r2SCAN meta-GGA predicts that Mn₅B₃ (#140) has a principal plasma energy ratio ħω_p,mid/ħω_p,max of 0.77, a solar absorptance αs (flat surface) of 41 %, a luminous transmittance in daylight (200 nm film) of 0.00 %, a plasmonic figure of merit −ε′/ε″ at 555 nm of 0.09, a reflectivity R(λ = 555 nm) of 58 % and a polarization contrast in reflectance at 555 nm of 2 points.
r2SCAN meta-GGA gives the (201) surface of Fe2Pt5 (C2/c) a workfunction of 5.24 eV.
r2SCAN meta-GGA gives Mg₂Pd₇Hg₃ (#139) a r2SCAN plasma frequency of 4.16 eV, an electrical resistivity of a square nanowire 8 nm wide at 300 K (r2SCAN) of 29.8 μΩ·cm, a phonon-limited resistivity at 77 K from the Ziman formula (r2SCAN) of 2.01 μΩ·cm, a Drude momentum relaxation time at T = 300 K calculated with r²SCAN of 26.9 fs, a r2SCAN phonon-limited TCR at 300 K of 0.350 % per K and a resistivity anisotropy ρ_max/ρ_min of 1.09.
HSEsol gives In₂GeS (#122) an atomic volume of 26.9 Å3/atom.